r²SCAN run on amorphous Ga2O3, O atom (bonded to 3 Ga; 2.67 Å from the defect) at interstitial H (charge -1; as H on metal; nearest metals Ga at 1.6 Å, Ga at 1.8 Å, Ga at 2.8 Å, Ga at 2.9 Å and Ga at 3.0 Å) (remark: not checked against measurements; a learned potential made the glass; usually not the lowest form at this charge; without the cell's charged background, about 0.2 eV higher per unit of positive charge; with the core hole its sign may differ) finished: O 1s binding energy shift in the initial-state approximation, relative to the O mean in the pristine film = -0.39 eV, defect-induced initial-state shift in the O 1s binding energy of the same atom = -0.21 eV
r²SCAN run on amorphous In-Zn oxide (In:Zn = 1:5), O atom (bonded to 4 Zn; 3.07 Å from the defect) at interstitial H (charge -1; as a hydroxyl; nearest metals Zn at 2.4 Å, Zn at 2.5 Å, Zn at 2.7 Å, Zn at 2.8 Å and In at 2.8 Å) (remark: not checked against measurements; a learned potential made the glass; it may ionize in a larger cell; metals trap two of the electrons, and in HSE06 such forms are almost never as stable as charge +1; includes a lasting rearrangement of the glass; without the cell's charged background, about 0.2 eV higher per unit of positive charge; with the core hole its sign may differ) finished: O 1s binding energy shift in the initial-state approximation, relative to the O mean in the pristine film = -0.02 eV, defect-induced initial-state shift in the O 1s binding energy of the same atom = -0.38 eV